DFT results

r²SCAN+rVV10 predicts that CH₃O₇PrS (space group P4₃, no. 78) has a hole eff. mass (ab plane) of 6.7 m0 and a mh* along c of 2.5 m0.

r²SCAN gives Na₂Au₂SeS (space group Amm2, no. 38) a mh* along c of 0.57 m0, a hole effective mass along [100] of 0.77 m0 and a hole mass along the b-axis of 1.7 m0.

r²SCAN gives YRhO₃ (space group C2/c, no. 15) an effective hole mass 6° away from the [101] direction of 3.7 m0, a hole mass along the b-axis of 4.3 m0 and an effective hole mass 9° away from the [101̄] direction of 13 m0.

r²SCAN+U+rVV10 gives InTiSnCl₆ (space group C2, no. 5) an effective hole mass 13° away from the [101] direction of 1.8 m0, an effective hole mass 2° away from the [101̄] direction of 3.2 m0 and a hole mass along the b-axis of 3.2 m0.

r²SCAN+rVV10 predicts that KGe₃AsP₂ (space group Pmc2₁, no. 26) has a mh* along c of 0.44 m0, a hole effective mass along [100] of 1.0 m0 and a hole mass along the b-axis of 1.8 m0.

r²SCAN+rVV10 gives LiAgSnCl₄ (space group Imma, no. 74) a mh* along c of 1.4 m0, a hole effective mass along [100] of 3.6 m0 and a hole mass along the b-axis of 4.0 m0.

r²SCAN+U predicts that Rb₂U(PO₄)₂ (space group P3̄, no. 147) has a hole eff. mass (ab plane) of 20 m0.

r²SCAN gives Ba₃In₂PuO₉ (space group P3̄m1, no. 164) a hole eff. mass (ab plane) of 11 m0.

r²SCAN+U predicts that LiCo₂P₃O₁₀ (space group P2₁/m, no. 11) has a hole mass along the b-axis of 3.6 m0 and a mh at 2° to [001] of 33 m0.

r²SCAN+rVV10 predicts that Rb3AgS2 (space group R-3c) has a hole eff. mass (ab plane) of 11 m0 and a mh* along c of 12 m0.

r²SCAN+rVV10 gives Ag₄TiTe₄ (space group I4̄2m, no. 121) a hole eff. mass (ab plane) of 0.78 m0 and a mh* along c of 4.7 m0.

r²SCAN+U predicts that BaIn₂UBr₈ (space group P2/m, no. 10) has a mh* along [101̄] of 1.5 m0, an effective hole mass 7° away from the [101] direction of 3.5 m0 and a hole mass along the b-axis of 10 m0.

r²SCAN+rVV10 gives Ba₃SmInS₆ (space group R3̄c, no. 167) a hole eff. mass (ab plane) of 1.9 m0 and a mh* along c of 2.5 m0.

r²SCAN+U gives NiV₃(PO₄)₄ (space group Pm, no. 6) a hole mass along the b-axis of 3.4 m0 and a hole effective mass along [100] of 4.2 m0.

r²SCAN gives Sn₃(PO₄)F₃ (space group R3, no. 146) a hole eff. mass (ab plane) of 3.3 m0 and a mh* along c of 5.4 m0.

r²SCAN predicts that CsUBS₄ (space group P2₁/m, no. 11) has a hole mass along the b-axis of 4.7 m0 and an effective hole mass along a direction 15° from the a axis of 29 m0.

r²SCAN+rVV10 gives CaAgScTe3 (space group P21/m) a hole mass along the b-axis of 0.16 m0, a hole effective mass at 7 degrees from the direction perpendicular to the bc plane of 0.93 m0 and a mh at 7° to [001] of 1.6 m0.

r²SCAN gives Sc₄O₄Se₃ (space group Amm2, no. 38) a hole mass along the b-axis of 0.28 m0, a hole effective mass along [100] of 0.41 m0 and a mh* along c of 1.7 m0.

r²SCAN+rVV10 gives CsKMg2P2 (space group P4mm) a hole eff. mass (ab plane) of 0.68 m0 and a mh* along c of 4.6 m0.

r²SCAN+rVV10 predicts that C11H22N2S4 (space group P21) has a mh* along c of 8.1 m0 and a hole mass along the b-axis of 24 m0.

r²SCAN gives zirconium pyrophosphate (ZrP₂O₇) (space group P2₁/c, no. 14) an effective hole mass along a direction 4° from the a axis of 2.1 m0, an effective mass of holes at 4° to the ab-plane normal of 5.9 m0 and a hole mass along the b-axis of 11 m0.

r²SCAN predicts that KNaAmNbO₅ (space group P4/nmm, no. 129) has a hole eff. mass (ab plane) of 12 m0.

r²SCAN+rVV10 predicts that BiXeF₉ (space group P1̄, no. 2) has a hole effective mass at 3° from the b axis of 7.5 m0.

r²SCAN+rVV10 gives C₁₄H₁₄Cl₄O (space group P1̄, no. 2) a mh at 4° to [001] of 5.1 m0 and a hole effective mass at 3 degrees from the direction perpendicular to the bc plane of 27 m0.